{"formula": "Ni2Cu2Sn3", "sg": "#38", "xc": "HSE06 hybrid DFT", "B0 [GPa]": 92}
{"formula": "C7H4Cl2Se", "sg": "#11", "xc": "HSE06+D3(BJ)", "V/N [A^3/atom]": 13.5}
{"formula": "Ca2Ag", "sg": "#189", "xc": "DFT (PBEsol)", "V/N [A^3/atom]": 29.4}
{"formula": "RbNa5As2", "sg": "#156", "xc": "MACE-MPA-0 (machine-learned potential)", "lowest optical phonon frequency at Γ (imaginary shown as negative) [cm⁻¹]": 47.73}